First-principles data

According to r²SCAN+D3(BJ), In5Ga3Se8 in P3m1, no. 156 has a lattice parameter a of 3.917 Å and a c of 33.24 Å.

According to PBEsol+DMFT, the neutral Sn vacancy in Fe6AlSn in P4/mmm, no. 123 (32-atom cell) has a long-time d-shell moment in the paramagnet (maximum over sites) of 2.266 μB and a maximum instantaneous local moment of a d shell of 2.580 μB.

At the vdW-DF-cx level, H substituting for O (next to 1 Fe and 1 Hf) in PbFe2HfO6 in Amm2, no. 38 (16.7% H) (remark: not the ground state) shows a M_tot per cell of 9 μB and a maximum local spin moment of 3.880 μB.

According to r²SCAN+SOC, CuAuAgIn2Sn in Pmm2 has an electronic density of states near the Fermi level (within about 0.4 eV) of 0.341 states/eV per atom.